MnFe5GeGa [Amm2, #38], under uniaxial strain of +1.5% in the [010] direction / MACE-MPA-0 (machine-learned potential) / cell volume per atom: 12.2 Å^3/atom
Ba6MgAg [I4/mmm] / PBEsol (remark: without LO-TO splitting) / highest Γ-point phonon frequency: 167 cm⁻¹
Y3MnFeSb3O14 [R-3m] / PET-OMat-S (machine-learned potential) / lowest zone-centre optic mode frequency (negative when imaginary): 21.76 cm⁻¹
Na2LiFeH6 [Fm-3m, #225] / MN12-SX / total magnetic moment per atom: 0.10 μB per atom
Pb4S3Te [C2/m, #12] / revM06 / calculated electronic band gap: 2.20 eV
antiperovskite Ti3InN, under uniaxial strain of -2.4% in the [001] direction / MS-PBEl / calculated electronic band gap: 0.00 eV
Hg3Zn3SSe5 [P3m1, #156] / HSE06 / calculated electronic band gap: 0.61 eV
Na3SF [Pm-3m] / HSE06 / theoretical density: 2.327 g/cc / mean NN distance: 2.387 angstrom / cell parameter a: 4.408 angstrom / average Na-site bond length (2 nearest neighbors): 2.204 angstrom